First-principles data

Compound & Case & Method & Remark & Result \\
\hline
Ga0.1875In0.8125Sb–CdTe0.875S0.125 heterointerface on a (110) InSb substrate & - & HSE06+SOC & a layer has next to no gap; this method failed a lab check: barrier for electrons & conduction band offset Ec(CdS0.125Te0.875) − Ec(In0.8125Ga0.1875Sb) 0.356 eV \\
Pt2Si(101) [I4/mmm] on top of SrSi6N8(010) [Imm2] & - & r²SCAN+rVV10 & this method failed a lab check: work of separation & work of separation 1.35 J/m^2 \\
Te in place of Si at the interface of CoSi2(001) on Si(001), sevenfold & 1.69×10¹⁴ per cm² & r2SCAN meta-GGA & the contact is strongly strained; a lone dopant may differ; an idealized interface; this method failed its lab check & energy at the Si site in bulk CoSi2 relative to the main interface site 1.16 eV \\
amorphous Be0.7Ta0.3O0.88N0.38 on 4H-SiC & - & r2SCAN meta-GGA & a learned potential made the glass & insulator mass density ρ 5.337 g/cm3; gate dielectric optical permittivity ε_opt 4.026 \\